| compound | space group | system | theory | remark | result |
|---|---|---|---|---|---|
| lanthanum yttrium selenide La6YSe8 | #139 | - | OFR2 | - | N(E) within ~0.4 eV of EF 0.518 states/eV per atom |
| NiAs-type TiSe | P63/mmc | Pd substituting for Ti, 1 in 18 | r2SCAN | - | N(E) within ~0.4 eV of EF 0.725 states/eV per atom |
| BaBr2H | #10 | point defect Eu_{Ba} (10-fold site), 1/8 substitution | PBEsol+SOC | - | calculated largest energy gap near the Fermi level 2.966 eV; calculated energy separation between the highest filled and lowest empty states 0.844 eV |
| ScTa2Ru | Immm | (010) surface, 4.5 Å film | HISS | - | calculated energy band gap 0.00 eV |
| Y4P2TeSe | C2/m | - | PBEsol | - | mean atomic volume 23.9 A^3/atom |
| intermetallic ScZn2Ga2 | #139 | point defect Al_{Ga}, 1/10 substitution | HSE06 | - | energy of substitution 0.30 eV |
| Ca2LaO6Sb (001) surface | #14 | 8.2 Å thick layer | HSE06 | doubtful: the cells may differ in a second way, such as a distortion that only some of them made, so their differences needn't come from the stated change | specific surface energy 1.15 J/m^2 |
| silver mercury gallium telluride AgHg2GaTe4 | #121 | point defect Tl_{Hg}, 1/8 substitution | HSE06 | - | calculated largest energy gap near the Fermi level 0.220 eV |
| SSc2Si (11-20) surface | #166 | 3.7 Å thick layer | PBEsol | - | specific surface energy 1.31 J/m^2 |
| Cd5Hg3S8 | P3m1 | I substituting for S (site 3 of 8), 1 in 24 | vdW-DF2 | - | calculated energy separation between the highest filled and lowest empty states 0.000 eV |
| As2GaIn3Sb2 | #25 | point defect Pb_{In} (site 2 of 2), 1/12 substitution | N12 | doubtful: it includes the strain energy of another functional's geometry | energy of substitution 0.94 eV |
| Sr2In | P31m | neutral In vacancy (9-fold site), 27-atom cell | MS-B86bl | - | N(E) within ~0.4 eV of EF 0.820 states/eV per atom |
| Cs2AsTe3 | P21/c | neutral As vacancy, 24-atom cell, from the pure elements | HSE06 | doubtful: it includes the strain energy of another functional's geometry | formation energy 0.73 eV |
| intermetallic LaPdIn4 | #63 | - | r2SCAN | - | formation energy from the elements -0.64 eV per atom |
| CuFeI4 | C2 | Cd substituting for Fe, 1 in 6 | r2SCAN+rVV10 | - | total spin magnetic moment of the cell 4.063 μB; maximum local spin moment 3.714 μB |
| Cu3Al | I4/mmm | - | r2SCAN | - | N(E) within ~0.4 eV of EF 0.283 states/eV per atom |